DFT results

Calculations on Be3CdS3Se (R3m) with PBEsol yield a formation energy from the elements of -0.81 eV/atom.
With PBEsol, we obtain for a sheet of Nb₂CS₂ a N(E) within ~0.4 eV of EF of 0.271 states/eV per atom.
With MACE-MPA-0 (machine-learned potential), we obtain for a neutral Cl vacancy (site 4 of 4) in Nb3Cl8 (P-3m1) (44-atom cell, Cl-rich) (remark: doubtful: it includes the strain energy of another functional's geometry) a ΔEf of 3.29 eV.
With MACE-MPA-0 (machine-learned potential), we obtain for neutral tin on the sulfur site (next to 3 Sn) in HfSnS₂Se₂ (P3m1, trigonal) (24-atom supercell, elemental reference states) (remark: doubtful: it includes the strain energy of another functional's geometry) a ΔEf of 1.93 eV.